Computed values

MgIn2GeN4 (Pmm2)
functional: LDA
remark: doubtful: it includes the strain energy of another functional's geometry
ΔE_f: -0.4 eV/atom